DFT results

PBE+D3(BJ) run on monoclinic BiSb3Se3Te3 (Cm), nanosheet, 1-layer slab finished: E_form = -0.1 eV per atom
DFT-LDA run on orthorhombic IrPtGeSi (Pmn21) (remark: doubtful: it includes the strain energy of another functional's geometry) finished: E_form = -0.6 eV per atom
SevenNet-0+D3(BJ) (machine-learned potential) run on monoclinic MoSe2 (P21/m), nanosheet, 1-layer slab (remark: doubtful) finished: E_form = -0.6 eV per atom
PW91 run on trigonal Sc2AlN3 (P-3m1) (remark: doubtful: it includes the strain energy of another functional's geometry) finished: E_form = -1.7 eV per atom